compound & system & functional & remark & net s spin on the atom (in its PAW sphere) [electrons] & net p spin on the atom (in its PAW sphere) [electrons] \\
\hline
low-density a-InGaZnO$_{4}$ (ρ = 5.53 g/cm³) & O atom (neighbours Zn at 1.96 Å (which has 4 O), In at 2.10 Å (4 O), In at 2.28 Å (5 O), In at 2.33 Å (5 O); 2.72 Å from the defect) at an O vacancy (charge +1; the missing O was bonded to 4 In; nearest metals In at 2.2 Å, In at 2.3 Å, In at 2.5 Å, In at 2.5 Å and Ga at 3.5 Å) & LAK on r2SCAN geometries & a learned potential made the glass; this form is never the stable one in HSE06 & 0.006 & 0.054 \\